We ran r²SCAN on an In atom (bonded to 5 O; 3.97 Å from the defect) at an O vacancy holding one H (charge +1; as H on metal; the missing O was bonded to 2 Ga and 1 Zn; nearest metals Ga at 1.8 Å, Ga at 2.1 Å, Zn at 2.7 Å, In at 3.6 Å and In at 3.9 Å) in low-density a-InGaZnO4 (ρ = 5.24 g/cm³) (remark: not checked against measurements; a learned potential made the glass; without the cell's charged background, about 0.2 eV higher per unit of positive charge; with the core hole its sign may differ) and found that its In 1s BE shift (initial state only) vs. mean In BE of the defect-free film is 0.09 eV and its change in the atom's initial-state In 1s binding energy on introducing the defect is 0.04 eV. We ran r²SCAN on an In atom (bonded to 5 O; 2.71 Å from the defect) at interstitial H (charge +1; as a hydroxyl; nearest metals In at 2.6 Å, In at 2.7 Å, In at 2.7 Å, Ga at 2.9 Å and In at 3.0 Å) in amorphous 10:1:1 indium-gallium-zinc oxide (remark: not checked against measurements; a learned potential made the glass; without the cell's charged background, about 0.2 eV higher per unit of positive charge; with the core hole its sign may differ) and found that its In 1s BE shift (initial state only) vs. mean In BE of the defect-free film is 0.26 eV and its change in the atom's initial-state In 1s binding energy on introducing the defect is 0.20 eV. We ran r²SCAN on an In atom (bonded to 5 O; 2.95 Å from the defect) at interstitial H (charge -1; as a hydroxyl; nearest metals Ga at 2.4 Å, Ga at 2.4 Å, Ga at 2.5 Å, In at 2.7 Å and In at 2.9 Å) in amorphous 1:4:1 indium-gallium-zinc oxide (remark: not checked against measurements; a learned potential made the glass; metals trap two of the electrons, and in HSE06 such forms are almost never as stable as charge +1; includes a lasting rearrangement of the glass; without the cell's charged background, about 0.2 eV higher per unit of positive charge; with the core hole its sign may differ) and found that its In 1s BE shift (initial state only) vs. mean In BE of the defect-free film is -0.10 eV and its change in the atom's initial-state In 1s binding energy on introducing the defect is -0.45 eV. We ran r²SCAN on an In atom (bonded to 6 O; 3.95 Å from the defect) at an O vacancy holding one H (charge -1; as H on metal; the missing O was bonded to 2 In, 1 Ga and 1 Zn; nearest metals In at 1.8 Å, In at 1.9 Å, In at 2.7 Å, In at 3.3 Å and Ga at 3.6 Å) in amorphous 5:1:3 indium-gallium-zinc oxide (remark: not checked against measurements; a learned potential made the glass; it may ionize in a larger cell; metals trap two of the electrons, and in HSE06 such forms are almost never as stable as charge +1; without the cell's charged background, about 0.2 eV higher per unit of positive charge; with the core hole its sign may differ) and found that its In 1s BE shift (initial state only) vs. mean In BE of the defect-free film is -0.45 eV and its change in the atom's initial-state In 1s binding energy on introducing the defect is 0.01 eV. We ran r²SCAN on an In atom (bonded to 5 O; to 6 O without the defect; 2.76 Å from the defect) at an O vacancy holding one H (charge +1; as H on metal; the missing O was bonded to 4 In and 1 Zn; nearest metals Zn at 1.9 Å, In at 2.4 Å, In at 2.6 Å, In at 2.8 Å and In at 2.8 Å) in amorphous indium-zinc oxide (5:1 In:Zn) (remark: not checked against measurements; a learned potential made the glass; without the cell's charged background, about 0.2 eV higher per unit of positive charge; with the core hole its sign may differ) and found that its In 1s BE shift (initial state only) vs. mean In BE of the defect-free film is 0.46 eV and its change in the atom's initial-state In 1s binding energy on introducing the defect is 0.19 eV. We ran r²SCAN on an In atom (bonded to 5 O; 3.06 Å from the defect) at interstitial H (charge -1; as H on metal; nearest metals In at 1.9 Å, In at 1.9 Å, In at 3.1 Å, Zn at 3.1 Å and Zn at 3.2 Å) in amorphous In-Zn oxide (In:Zn = 1:2) (remark: not checked against measurements; a learned potential made the glass; usually not the lowest form at this charge; without the cell's charged background, about 0.2 eV higher per unit of positive charge; with the core hole its sign may differ) and found that its In 1s BE shift (initial state only) vs. mean In BE of the defect-free film is 0.05 eV and its change in the atom's initial-state In 1s binding energy on introducing the defect is -0.09 eV. We ran r²SCAN on an In atom (bonded to 5 O and 1 H; to 6 O without the defect; 1.98 Å from the defect) at an O vacancy holding one H (charge +1; as H on metal; the missing O was bonded to 3 In; nearest metals In at 2.0 Å, In at 2.1 Å, In at 2.2 Å, In at 3.2 Å and Ga at 3.6 Å) in amorphous 3:1:1 indium-gallium-zinc oxide (remark: not checked against measurements; a learned potential made the glass; without the cell's charged background, about 0.2 eV higher per unit of positive charge; with the core hole its sign may differ) and found that its In 1s BE shift (initial state only) vs. mean In BE of the defect-free film is 0.17 eV and its change in the atom's initial-state In 1s binding energy on introducing the defect is 0.58 eV. When an In atom (bonded to 5 O; 3.23 Å from the defect) at an O vacancy holding one H (charge +1; as H on metal; the missing O was bonded to 2 In and 2 Zn; nearest metals In at 1.9 Å, Zn at 1.9 Å, In at 2.4 Å, Zn at 2.4 Å and Zn at 3.7 Å) in amorphous 2:1:3 indium-gallium-zinc oxide is calculated with r²SCAN (remark: not checked against measurements; a learned potential made the glass; without the cell's charged background, about 0.2 eV higher per unit of positive charge; with the core hole its sign may differ), the In 1s BE shift (initial state only) vs. mean In BE of the defect-free film is 0.16 eV and the change in the atom's initial-state In 1s binding energy on introducing the defect is -0.15 eV. When an In atom (bonded to 4 O; 3.15 Å from the defect) at interstitial H (charge +1; as a hydroxyl; nearest metals Ga at 2.4 Å, Ga at 2.5 Å, In at 2.5 Å, In at 2.6 Å and Ga at 3.1 Å) in amorphous In-Ga oxide (In:Ga = 1:1) is calculated with r²SCAN (remark: not checked against measurements; a learned potential made the glass; without the cell's charged background, about 0.2 eV higher per unit of positive charge; with the core hole its sign may differ), the In 1s BE shift (initial state only) vs. mean In BE of the defect-free film is 0.30 eV and the change in the atom's initial-state In 1s binding energy on introducing the defect is 0.08 eV. When an In atom (bonded to 5 O; 3.09 Å from the defect) at an O vacancy (charge +2; the missing O was bonded to 2 In and 1 Zn; nearest metals Zn at 2.0 Å, In at 2.4 Å, In at 2.6 Å, In at 3.1 Å and Zn at 3.1 Å) in amorphous 4:2:3 indium-gallium-zinc oxide is calculated with r²SCAN (remark: not checked against measurements; a learned potential made the glass; without the cell's charged background, about 0.2 eV higher per unit of positive charge; with the core hole its sign may differ), the In 1s BE shift (initial state only) vs. mean In BE of the defect-free film is 0.09 eV and the change in the atom's initial-state In 1s binding energy on introducing the defect is 0.12 eV. When an In atom (bonded to 5 O and 1 H; to 6 O without the defect; 1.79 Å from the defect) at an O vacancy holding one H (charge -1; as H on metal; the missing O was bonded to 2 In and 2 Ga; nearest metals In at 2.0 Å, In at 2.3 Å, Ga at 2.3 Å, Ga at 2.3 Å and In at 2.9 Å) in amorphous 3:2:1 indium-gallium-zinc oxide is calculated with r²SCAN (remark: not checked against measurements; a learned potential made the glass; it may ionize in a larger cell; metals trap two of the electrons, and in HSE06 such forms are almost never as stable as charge +1; without the cell's charged background, about 0.2 eV higher per unit of positive charge; with the core hole its sign may differ), the In 1s BE shift (initial state only) vs. mean In BE of the defect-free film is 0.08 eV and the change in the atom's initial-state In 1s binding energy on introducing the defect is 0.21 eV. When an In atom (bonded to 6 O; 3.77 Å from the defect) at an O vacancy (charge 0; the missing O was bonded to 1 In and 3 Zn; nearest metals Zn at 1.7 Å, In at 1.9 Å, Zn at 2.1 Å, Zn at 2.4 Å and Zn at 3.2 Å) in amorphous indium-zinc oxide (1:3 In:Zn) is calculated with r²SCAN (remark: not checked against measurements; a learned potential made the glass; it may ionize in a larger cell; with the core hole its sign may differ), the In 1s BE shift (initial state only) vs. mean In BE of the defect-free film is -0.21 eV and the change in the atom's initial-state In 1s binding energy on introducing the defect is -0.03 eV.